Simulation summary

## InAu2Bi in Pmmn, #59, Pb_{In} center, substituted fraction x = 1/8
DFT (PBEsol) results
density of states within about 0.4 eV of the Fermi level: 0.390 states/eV per atom

## CrTi2ZrN4 in R3m, #160, P_{N} center (next to 3 Cr and 3 Ti), substituted fraction x = 1/16
r2SCAN meta-GGA results
remark: doubtful
substitution energy: 3.20 eV

## AcCN2F in P2_1/m, #11, neutral C_{i} center, 40-atom supercell, referenced to the pure elements
HSE06 hybrid DFT results
defect formation energy: 4.32 eV

## BaPtZn3(100) surface in I4mm, #107, 8.8 Å thick film
HSEsol+SOC results
remark: doubtful: the cells may differ in a second way, such as a distortion that only some of them made, so their differences needn't come from the stated change
work function: 2.53 eV

## BaSr3Pd in I4mm, #107
optPBE-vdW results
density of states within about 0.2 eV of the Fermi level: 0.692 states/eV per atom

## Cs2TlH3F6 in C2/m, #12
DFT (PBEsol) results
energy of formation: -2.11 eV per atom

## α-copper(II) orthovanadate, Al_{Cu} center (4-fold site), substituted fraction x = 1/6
HSE06 hybrid DFT results
remark: doubtful: it includes the strain energy of another functional's geometry
substitution energy: -3.79 eV

## Rh5SiGe2 in Pmc2_1, #26
DFT (PBEsol) results
energy of formation: -0.59 eV per atom

## ordered Sb2Se1.5Te1.5 in Immm, #71
HISS results
density of states within about 0.2 eV of the Fermi level: 0.466 states/eV per atom

## Ti2NiAu(110) surface in P4mm, #99, 4.5 Å thick film
HSE06 hybrid DFT results
calculated band gap: 0.00 eV

## monoclinic barium carbonate in P2_1/m, #11, neutral Cu_{i} center, supercell size: 40 atoms
PBE0 results
calculated widest gap near the Fermi level: 2.626 eV
calculated gap between filled and empty levels: 2.244 eV
net spin moment of the cell: 1 μB
largest spin moment on one atom: 0.311 μB

## Pb2Sn2S3Te in P-1, (100) surface, 6.9 Å film
HISS results
remark: doubtful: it includes the strain energy of another functional's geometry
surface energy: 0.52 J/m²

## NaTiAlTaO6 in R3, #146
SevenNet-0 (machine-learned potential) results
bulk modulus: 115 GPa

## Au2Ag in Pnma, #62
r2SCAN+SOC results
density of states within about 0.4 eV of the Fermi level: 0.268 states/eV per atom

## Pt4Pd5Ge4 in I4/m, (101) surface, 11.1 Å film
DFT (PBEsol) results
calculated band gap: 0.00 eV

## YWN3 in Cmcm, #63
EV93 results
calculated smallest direct gap: 1.736 eV